V₂GdK₂RbO₈ (space group P3̄m1, trigonal)
functional: r2SCAN shifted to the HSE06 gap
direct absorption onset at α = 1 μm⁻¹: 5.06 eV
computed E_onset − E_g: 0.12 eV
direct absorption onset at α = 10 μm⁻¹: 5.33 eV
589 nm absorption coefficient due to k-conserving transitions: 0.00 per μm
maximum theoretical PV efficiency for a 0.5-micrometer-thick absorber (direct absorption only): 0.0 %

Cr₂AlKO₈ (space group P3̄m1, trigonal)
functional: r2SCAN shifted to the HSE06 gap
direct absorption onset at α = 1 μm⁻¹: 3.81 eV
computed E_onset − E_g: 0.17 eV
direct absorption onset at α = 10 μm⁻¹: 4.00 eV
589 nm absorption coefficient due to k-conserving transitions: 0.00 per μm
maximum theoretical PV efficiency for a 0.5-micrometer-thick absorber (direct absorption only): 0.3 %